Calculated properties

TaPt8 (I4/mmm) by DFT (r2SCAN) → lattice parameter a 8.404 angstrom, c 3.929 angstrom, D_calc 20.85 g/cm³, mean NN distance 2.748 angstrom, smallest first-neighbour distance of platinum 2.725 angstrom, maximum first-shell Pt–neighbour separation r_max 2.868 angstrom